Calculated properties

1. Pr2SeS2 [Pnma], temperature: 300, doping: 20: DFT (r2SCAN) complexity factor Nv*K* at a hole doping level of 10²⁰ cm⁻³ and T = 300 K 1.2, p-type power factor maximised over carrier concentration at 300 K for a 10 fs scattering time 5.8 μW/(cm K²), maximum p-type power factor along the best axis at 300 K (τ = 10 fs) 7.5 μW/(cm K²), p-type power factor anisotropy at 300 K (best-axis peak over worst-axis value at the same doping) 1.7